DFT results

At the PBEsol level, Mg3Y4Ru2 (P2/m) shows a density of states within about 0.2 eV of the Fermi energy of 0.834 states/eV per atom, a VRH shear modulus G of 22.11 GPa, a VRH-averaged elastic modulus E of 57.88 GPa, a VRH Poisson's ratio of 0.309, a polycrystalline longitudinal sound velocity of 4.082 km s⁻¹ and a v_t (polycrystal) of 2.148 km s⁻¹.